optB88-vdW on rev-vdW-DF2 geometries predicts that an ordered monolayer of the aminosilane C10H17NSi (O-H* + R-SiMe2(NMe2) → O-SiMe2R* + HNMe2, R = phenyl) on 4H-SiC(0001), with one OH on each top Si atom (3.05 molecules per nm², 2 per cell) (remark: not checked against measurements; on the hexagonally stacked one of this polytype's two terraces) has a reaction energy per molecule (from the uncoated surface and the gas, negative if favourable) of -0.27 eV.
BEEF-vdW on rev-vdW-DF2 geometries predicts that an ordered monolayer of the sulfonic acid C8H18O3S (R-SO3H → RSO3* + H*, R = octyl, H* on a surface anion) on bare β-Ga2O3(010) (4.37 molecules per nm², 3 per cell) (remark: not checked against measurements; the uncoated surface has a lower, rebuilt form) has a reaction energy per molecule (from the uncoated surface and the gas, negative if favourable) of -2.74 eV.
rev-vdW-DF2 predicts that an ordered monolayer of the carboxylic acid C11H5F17O2 (R-COOH → RCOO* + ½ H2, R = 1H,1H,2H,2H-perfluorodecyl) on clean (110) facet of NiAl (2.89 molecules per nm², 1 per cell) (remark: not checked against measurements) has a reaction energy per molecule (from the uncoated surface and the gas, negative if favourable) of -2.16 eV, a reaction energy per area (from the uncoated surface and the gas, negative if favourable) of -6.2 eV/nm² and a work function of the uncoated surface of 4.92 eV.
BEEF-vdW on rev-vdW-DF2 geometries gives an ordered monolayer of the carboxylic acid C13H23F3O2 (R-COOH → RCOO* + ½ H2, R = 12,12,12-trifluorododecyl) on clean gold (111) surface (3.43 molecules per nm², 1 per cell) (remark: not checked against measurements; without the herringbone reconstruction) a reaction energy per molecule (from the uncoated surface and the gas, negative if favourable) of -0.36 eV and a work function of the uncoated surface of 5.35 eV.
BEEF-vdW on rev-vdW-DF2 geometries gives an ordered monolayer of the phosphonic acid C18H39O3P (R-PO(OH)2 → RPO3H* + ½ H2, R = octadecyl) on bare Ru(0001) (4.54 molecules per nm², 2 per cell) (remark: not checked against measurements) a reaction energy per molecule (from the uncoated surface and the gas, negative if favourable) of -2.47 eV and a work function of the uncoated surface of 5.23 eV.
r²SCAN+rVV10 on rev-vdW-DF2 geometries predicts that an ordered monolayer of the alkene C10H20 (Ge-H* + R-CH=CH2 → Ge-CH2CH2R*, R = octyl) on Ge(111):H (1 H per topmost Ge) (4.81 molecules per nm², 2 per cell) (remark: not checked against measurements) has a reaction energy per molecule (from the uncoated surface and the gas, negative if favourable) of -2.07 eV.
rev-vdW-DF2 predicts that an ordered monolayer of the phosphonic acid C10H6F17O3P (R-PO(OH)2 → RPO3H* + ½ H2, R = 1H,1H,2H,2H-perfluorodecyl) on bare Pt(111) (2.5 molecules per nm², 1 per cell) (remark: not checked against measurements) has a reaction energy per molecule (from the uncoated surface and the gas, negative if favourable) of -1.38 eV, a reaction energy per area (from the uncoated surface and the gas, negative if favourable) of -3.4 eV/nm² and a work function of the uncoated surface of 5.97 eV.
rev-vdW-DF2 gives an ordered monolayer of the phosphonic acid C18H39O3P (R-PO(OH)2 → RPO3* + H2, R = octadecyl) on clean iridium (111) surface (4.49 molecules per nm², 2 per cell) (remark: not checked against measurements; a thicker slab probably binds a little more strongly) a reaction energy per molecule (from the uncoated surface and the gas, negative if favourable) of -2.38 eV and a reaction energy per area (from the uncoated surface and the gas, negative if favourable) of -10.7 eV/nm².
optB88-vdW on rev-vdW-DF2 geometries gives an ordered monolayer of the sulfonic acid C6H6O3S (R-SO3H → RSO3* + ½ H2, R = phenyl) on clean (100) facet of TiN (3.74 molecules per nm², 1 per cell) (remark: not checked against measurements) a reaction energy per molecule (from the uncoated surface and the gas, negative if favourable) of -3.17 eV.
BEEF-vdW on rev-vdW-DF2 geometries gives an ordered monolayer of the carboxylic acid C12H22O2 (R-COOH → RCOO* + H*, R = undec-10-enyl, H* on a surface anion) on bare rutile SnO2(110) (3.11 molecules per nm², 2 per cell) (remark: not checked against measurements; sensitive to the slab's thickness) a reaction energy per molecule (from the uncoated surface and the gas, negative if favourable) of -2.74 eV.
optB88-vdW on rev-vdW-DF2 geometries gives an ordered monolayer of the phosphonic acid C11H23O3P (R-PO(OH)2 → RPO3H* + ½ H2, R = undec-10-enyl) on clean tantalum (110) surface (4.35 molecules per nm², 1 per cell) (remark: not checked against measurements) a reaction energy per molecule (from the uncoated surface and the gas, negative if favourable) of -4.37 eV.
rev-vdW-DF2 gives an ordered monolayer of the thiol C12H23F3S (R-SH → RS* + ½ H2, R = 12,12,12-trifluorododecyl) on clean aluminum (111) surface (4.15 molecules per nm², 2 per cell) (remark: not checked against measurements; a thicker slab binds a little more weakly) a reaction energy per molecule (from the uncoated surface and the gas, negative if favourable) of -2.18 eV and a reaction energy per area (from the uncoated surface and the gas, negative if favourable) of -9.1 eV/nm².
BEEF-vdW on rev-vdW-DF2 geometries gives an ordered monolayer of the phosphonic acid C12H27O3P (R-PO(OH)2 → RPO3H* + ½ H2, R = dodecyl) on bare CoSi2(111), ending in a Si-Co-Si trilayer (3.28 molecules per nm², 2 per cell) (remark: not checked against measurements) a reaction energy per molecule (from the uncoated surface and the gas, negative if favourable) of -2.45 eV and a work function of the uncoated surface of 5.37 eV.